First-principles data

the gas-phase dissociative ionization e⁻ + MoCpBr → MoCp + Br⁺ + 2 e⁻ was studied in B2GP-PLYP-D3(BJ)//ωB97X-D3(BJ) (remark: not checked against measurements), where its thermodynamic energy threshold E_thr at 0 K equals 16.59 eV.
Within ωB97M-V//ωB97X-D3(BJ), the gas-phase dissociative electron attachment e⁻ + Ta(tBu)F4 → Ta(tBu)F3⁻ + F (remark: not checked against measurements) is found to have a thermodynamic energy threshold E_thr at 0 K of 4.91 eV.
electron ionization of gaseous Si(CF3)Cl with neutral loss of SiCl to leave CF3⁺ and 2 free electrons was studied in CCSD(T)//ωB97X-D3(BJ) (remark: not checked against measurements), where its thermodynamic energy threshold E_thr at 0 K equals 11.98 eV.
Within ωB97M-V//ωB97X-D3(BJ), the gas-phase dissociative ionization e⁻ + GaMe2(CF3) → GaMe(CF3) + CH3⁺ + 2 e⁻ (remark: not checked against measurements) is found to have a thermodynamic energy threshold E_thr at 0 K of 13.01 eV.
Within r2SCAN-D4//ωB97X-D3(BJ), the gas-phase ion-pair formation e⁻ + TiMeF2 → TiMeF⁺ + F⁻ + e⁻ (remark: not checked against measurements) is found to have a thermodynamic energy threshold E_thr at 0 K of 10.45 eV.
NO⁻ formation via the gas-phase ion-pair process Co(NO) + e → NO⁻ + Co⁺ + e was studied in r2SCAN-D4//ωB97X-D3(BJ) (remark: not checked against measurements; a ground state's spin is unsure; lacks the spin-orbit correction), where its thermodynamic energy threshold E_thr at 0 K equals 9.53 eV.
the gas-phase ion-pair formation e⁻ + In(NMe2)2 → In(NMe2)⁺ + NMe2⁻ + e⁻ was studied in CCSD(T)//ωB97X-D3(BJ) (remark: not checked against measurements), where its thermodynamic energy threshold E_thr at 0 K equals 7.08 eV.
Within CCSD(T)//ωB97X-D3(BJ), e + TaF3(NH2) → NH2 + TaF3+ + 2e (dissociative ionization, gas phase) (remark: not checked against measurements) is found to have a thermodynamic energy threshold E_thr at 0 K of 11.87 eV.
the gas-phase ion-pair process e⁻ + W(NH2)3 → W(NH2)2⁺ + NH2⁻ + e⁻ was studied in PBE0-D3(BJ)//ωB97X-D3(BJ) (remark: not checked against measurements), where its thermodynamic energy threshold E_thr at 0 K equals 10.02 eV.
the gas-phase dissociative ionization e⁻ + BMe → B⁺ + CH3 + 2 e⁻ was studied in r2SCAN-D4//ωB97X-D3(BJ) (remark: not checked against measurements), where its thermodynamic energy threshold E_thr at 0 K equals 12.49 eV.
the gas-phase dissociative ionization e⁻ + SiCpH → SiH + Cp⁺ + 2 e⁻ was studied in CCSD(T)//ωB97X-D3(BJ) (remark: not checked against measurements), where its thermodynamic energy threshold E_thr at 0 K equals 11.47 eV.
the reaction InCl2(NSi2H6)(g) + e⁻ → InCl(NSi2H6)(g) + Cl⁻(g) was studied in B2GP-PLYP-D3(BJ)//ωB97X-D3(BJ) (remark: not checked against measurements), where its thermodynamic energy threshold E_thr at 0 K equals 0.23 eV.
Within ωB97M-V//ωB97X-D3(BJ), the gas-phase dissociative ionization e⁻ + SiMe3(NiPr2) → SiMe3⁺ + NiPr2 + 2 e⁻ (remark: not checked against measurements) is found to have a thermodynamic energy threshold E_thr at 0 K of 10.08 eV.
the reaction WHF2(g) + e⁻ → WF2⁺(g) + H(g) + 2e⁻ was studied in CCSD(T)//ωB97X-D3(BJ) (remark: not checked against measurements; a ground state's spin is unsure), where its thermodynamic energy threshold E_thr at 0 K equals 11.05 eV.
the gas-phase dissociative electron attachment e⁻ + As(CF3) → As + CF3⁻ was studied in PBE0-D3(BJ)//ωB97X-D3(BJ) (remark: not checked against measurements), where its thermodynamic energy threshold E_thr at 0 K equals 0.80 eV.
the gas-phase dissociative ionization e⁻ + CoCl2(NH3) → CoCl2⁺ + NH3 + 2 e⁻ was studied in B2GP-PLYP-D3(BJ)//ωB97X-D3(BJ) (remark: not checked against measurements), where its thermodynamic energy threshold E_thr at 0 K equals 11.72 eV.